{"formula": "reduced-density amorphous InGaZnO4 (ρ = 5.53 g cm⁻³)", "case": "In atom (bonded to 6 O; 3.94 Å from the defect) at an O vacancy (charge +2; the missing O was bonded to 3 In and 1 Ga; nearest metals Ga at 2.1 Å, In at 2.3 Å, In at 2.6 Å, In at 2.6 Å and Ga at 3.3 Å)", "xc": "r²SCAN", "remark": "not checked against measurements; a learned potential made the glass; includes a lasting rearrangement of the glass; without the cell's charged background, about 0.2 eV higher per unit of positive charge; with the core hole its sign may differ", "initial-state In 1s core-level binding energy shift relative to the In average in the defect-free film [eV]": 0.11, "change in the atom's initial-state In 1s binding energy on introducing the defect [eV]": 0.19}